Simulation summary

We ran SCAN on SbAs4P3 [R3m] (remark: doubtful: it includes the strain energy of another functional's geometry) and found that its excess enthalpy over a mechanical mixture of R3m AsP and R3m SbAs is 54.85 meV/atom.